First-principles data

HSE06 hybrid DFT predicts that tetragonal Nb3Zn2 (space group I4/mmm, no. 139) has a calculated electronic band gap of 0.00 eV.
HSE06 hybrid DFT gives cubic ordered LiMg0.5Cd0.5 (space group Fm-3m, no. 225) a calculated electronic band gap of 0.00 eV.
HSEsol+SOC gives cubic Ti3Pt (space group Pm-3n, no. 223) a calculated electronic band gap of 0.00 eV. In the lab, it shows a band gap of 0 eV (A15, a metal, no gap).
RS-DDH gives yavapaiite-type SrGeP2O8 (space group C2/m, no. 12) (-0.5% uniaxial strain along [010]) a calculated electronic band gap of 8.28 eV.
HSE06 hybrid DFT predicts that orthorhombic Ba2CaO3 (space group Immm, no. 71) has a calculated electronic band gap of 3.49 eV.
HSE06 hybrid DFT predicts that 2H-YCuO2 (+1% biaxial strain in the (0001) plane, other dimensions held) has a calculated electronic band gap of 3.93 eV. Experiment gives unstrained YCuO2 (phase not stated) an optical gap of 3.5 eV.
TM gives monoclinic PtCu5 (space group P2/m, no. 10) a calculated electronic band gap of 0.00 eV.
GGA-PBEsol predicts that TiIrP (space group F-43m) has a calculated electronic band gap of 0.89 eV.
HSE06 hybrid DFT predicts that trigonal MgScTi (space group P3m1, no. 156) (on the lattice of MgScZr) has a calculated electronic band gap of 0.00 eV.
SCAN gives B3 BeTe (+0.5% uniaxial strain along [001]) a calculated electronic band gap of 2.23 eV. As measured, unstrained BeTe (zinc blende, F-43m) has a band gap of 2.8 eV (300 K, indirect, optical reflection).
GGA-PBEsol predicts that KNa2VO4 (space group I-42m) (at 5 GPa) has a calculated electronic band gap of 3.87 eV.
GGA-PBEsol predicts that cubic LiLuNiSn (space group F-43m, no. 216) (+2% biaxial strain in the (001) plane, other dimensions held) has a calculated electronic band gap of 0.33 eV.